At the DFT-r2SCAN level, ZrZnIn (#65) shows a bulk modulus of 99 GPa.
At the DFT-r2SCAN level, Yb₃Pt₂Ga₉ (#71) shows an elastic constant (C44) of 69.9 GPa, an elastic constant (C55) of 65.3 GPa and an elastic constant (C66) of 55.0 GPa.